tetragonal BaTbCuO2(BO3) (P4bm); HSE06 hybrid DFT (remark: 4f levels left out); calculated least direct gap 3.80 eV
tetragonal SiCCl2F6 (P-42m); r²SCAN+rVV10; calculated least direct gap 4.49 eV
NaVN2 (Pna21); DFT (PBE); calculated least direct gap 1.24 eV
cubic RbGaF3 (rubidium gallium fluoride) (Fm-3m); HSE06 hybrid DFT; calculated least direct gap 5.41 eV
trigonal FeMoBr6 (iron molybdenum bromide) (P-31m); r²SCAN+U; calculated least direct gap 1.75 eV
orthorhombic CaPtSc2O5 (calcium platinum scandium oxide) (Cmcm); HSE06 hybrid DFT; calculated least direct gap 3.08 eV
trigonal LaGeCl7 (P-3); HSEsol; calculated least direct gap 5.98 eV; density 2.02 g/cm³; energy above competing phases 63 meV/atom
Ag2ScAlSe4 (I-4); HSE06 hybrid DFT; calculated least direct gap 2.97 eV